Computed values

formula & space group & case & functional & heat of formation [eV atom⁻¹] & expt. \\
\hline
As$_2$Mg$_2$Zn & Ibca & no spin & r2SCAN+rVV10 & -0.6 & - \\
Sc2CrC3 & P63/mmc & - & PBEsol & -0.4 & - \\
B$_{12}$Ta$_5$Ti & P6/mmm & - & r2SCAN & -0.8 & - \\
B$_2$GeO$_{12}$Sc$_2$Zr$_2$ & C2 & - & r2SCAN & -3.1 & - \\
As$_4$SeTe$_3$W$_2$ & Pm & - & r2SCAN+rVV10 & -0.1 & - \\
P$_2$TeZn$_4$ & Fd$\bar{3}$m & - & r2SCAN+rVV10 & -0.3 & - \\
OZn & P6$_3$mc & - & r2SCAN & -1.6 & OZn (zincite, P63mc): formation enthalpy -348 kJ/mol, or -1.803 eV/atom (298 K) \\
Y2ScN2Cl & P63/mmc & - & r2SCAN & -1.8 & - \\
DyMg$_2$Rh$_3$ & P4/mmm & - & r2SCAN & -0.6 & - \\
Ni$_3$O$_8$Pd & R$\bar{3}$m & - & r2SCAN & -0.8 & - \\
La$_2$O$_{12}$Ta$_3$Y & C2/c & - & HSEsol & -3.4 & - \\
AsCl$_2$La$_2$ & R$\bar{3}$m & - & LDA & -2.1 & - \\
CMoTc$_6$ & P3m1 & - & r2SCAN & 0.0 & - \\
AlAs$_2$In & R3m & - & HSE06 & -0.5 & - \\
BaCu$_3$LaSb$_4$Th & Cc & - & r2SCAN+rVV10 & -0.8 & - \\
AlF$_5$Ge & P2$_1$2$_1$2$_1$ & - & r2SCAN & -3.1 & - \\
F$_3$N & P6$_3$mc & - & r2SCAN+rVV10 & -0.6 & - \\
GaRh$_5$Ti$_2$ & Pbam & - & r2SCAN & -0.8 & - \\
C$_3$Mo$_2$Nb$_2$ & Cmmm & - & r2SCAN & -0.4 & - \\
Mg$_2$S$_3$Zr & P$\bar{3}$m1 & - & r2SCAN+rVV10 & -1.6 & - \\
Bi$_2$Na & Cmmm & - & r2SCAN+rVV10 & -0.2 & - \\
C$_3$MgMo$_2$ & P6$_3$/mmc & - & PBEsol & 0.1 & - \\
Sn$_3$Yb & Pm$\bar{3}$m & - & r2SCAN & -0.4 & formation enthalpy -42.1 kcal/mol, or -0.4564 eV/atom (AuCu3 type) \\
BiO$_8$TlW$_2$ & I$\bar{4}$ & - & r2SCAN+rVV10 & -2.0 & - \\
Ag$_3$AsS$_4$ & Pmn2$_1$ & - & r2SCAN & -0.2 & - \\
Hf5O2S8 & C2/m & - & r2SCAN+rVV10 & -2.2 & - \\
Ca3Rh5In & P-3m1 & - & r2SCAN & -0.5 & - \\
NiO$_3$Ra & P6$_3$/mmc & - & r2SCAN & -1.9 & - \\
O$_4$OsRb & I4$_1$/a & - & r2SCAN & -1.4 & - \\
GeOsSe & Pmn21 & - & r2SCAN+rVV10 & -0.2 & - \\
C6CaK6N12NaSc & No. 10 & - & r2SCAN & -0.8 & - \\
Sr3RuO5 & P4/mbm & - & r2SCAN & -2.5 & - \\